DFT results

HfSiO4 (space group I41/amd), Mn on Si's site by DD-RSH-CAM => nearest-neighbor Mn-O distance (charge state +3) 1.62 Å, manganese displacement from the lattice site in the +3 charge state 0.16 Å, nearest-neighbor Mn-O distance (charge state +1) 1.65 Å, manganese displacement from the lattice site in the +1 charge state 0.00 Å, nearest-neighbor Mn-O distance (charge state 0) 1.72 Å, manganese displacement from the lattice site in the 0 charge state 0.00 Å